## S<sub>3</sub>O<sub>4</sub>Cl<sub>6</sub> (No. 5)
HSE06 results
computed minimum direct band gap: 4.13 eV